Relaxed structures from a DFT study of the gas-phase addition VOCl3 + BCl3 → V(BCl2O)Cl4

They can include metastable forms and fragments. Learned potentials proposed many of the starting structures.

A free molecule (1 B, 6 Cl, 1 O and 1 V atoms, singlet), relaxed in ωB97X-D3(BJ):
9
pbc="F F F"
V 0.516 -0.474 0.918
Cl -0.957 0.76 1.911
Cl 0.391 -1.821 2.622
Cl 2.498 0.129 1.237
Cl 0.314 -2.217 -0.348
O 0.202 0.49 -0.53
B -0.636 0.877 -1.516
Cl -2.257 0.236 -1.588
Cl -0.07 2.02 -2.706

An intermediate (1 B, 6 Cl, 1 O and 1 V atoms, singlet), relaxed in ωB97X-D3(BJ):
9
pbc="F F F"
V 0.61 -0.699 0.658
Cl 0.842 -2.737 0.158
Cl 2.513 0.104 0.961
Cl 0.03 -1.111 2.711
O 0.247 -0.141 -0.891
Cl -1.112 0.926 0.93
B -0.782 0.892 -1.06
Cl -0.1 2.455 -1.578
Cl -2.247 0.31 -1.889
